Computed values

1. Cr solute at the (11-22)[1-100] symmetrical tilt grain boundary in hcp Ru, lowest-energy site, one solute atom per 0.95 nm²: DFT-r2SCAN shortest Cr-Ru distance from the solute 2.62 Å, Bader charge of the Cr solute 0.86 e, Hirshfeld magnetic moment of the Cr solute 2.33 μB, Voronoi volume of the Cr solute 14.2 Å³